## trigonal Ti2NbN3 (P-3m1, No. 164), -1.2% biaxial strain in the (0001) plane
DFT (PBE) results
DOS within ~0.2 eV of E_F: 0.454 states/eV per atom
direction-averaged in-plane stress σ_ip (positive for tension): -5.071 GPa

## ZrTaSi4 (Amm2)
SevenNet-0 (machine-learned potential) results
K_0: 150 GPa

## rhombohedral Y2In2AlN5 (R-3m, No. 166), +3% biaxial strain in the (0001) plane
DFT (PBEsol) results
theoretical minimum direct energy gap: 1.161 eV

## rhombohedral SiC3 (R3m, No. 160), -0.75% biaxial strain in the (0001) plane
SevenNet-0 (machine-learned potential) results
strain energy: 1.862 meV per atom
direction-averaged in-plane stress σ_ip (positive for tension): -4.938 GPa